First-principles data

crystal, space group, method, remark, result
Cu2ZnSiS4, Pc, r2SCAN meta-GGA, signs depend on the cell's orientation, SHG coefficient d32 -12.6 pm/V; SHG coefficient d31 9.55 pm/V; SHG coefficient d11 -7.05 pm/V; SHG coefficient d33 2.80 pm/V; SHG coefficient d13 -1.54 pm/V; SHG coefficient d12 -0.09 pm/V
ordered Ga0.75Al0.25P, P-43m, r2SCAN meta-GGA, signs depend on the cell's orientation, SHG coefficient d14 34.7 pm/V
C24H20BCs, I-42m, r2SCAN meta-GGA, signs depend on the cell's orientation, SHG coefficient d14 0.63 pm/V
YAlSe3, Pm, r2SCAN meta-GGA, signs depend on the cell's orientation, SHG coefficient d33 6.87 pm/V; SHG coefficient d32 3.54 pm/V; SHG coefficient d31 -3.17 pm/V; SHG coefficient d13 -2.58 pm/V; SHG coefficient d11 0.79 pm/V; SHG coefficient d12 0.20 pm/V
Sc3SbO7, C2221, r2SCAN meta-GGA, signs depend on the cell's orientation, SHG coefficient d14 0.05 pm/V
WO2F2, Pmc21, r2SCAN meta-GGA, signs depend on the cell's orientation, SHG coefficient d33 -12.4 pm/V; SHG coefficient d31 -0.47 pm/V; SHG coefficient d32 0.19 pm/V
Sr5OS4, I4, r2SCAN meta-GGA, signs depend on the cell's orientation, SHG coefficient d33 1.73 pm/V; SHG coefficient d31 -0.14 pm/V
ZnGaON, Pmc21, r2SCAN meta-GGA, signs depend on the cell's orientation, SHG coefficient d33 -7.79 pm/V; SHG coefficient d32 2.07 pm/V; SHG coefficient d31 0.01 pm/V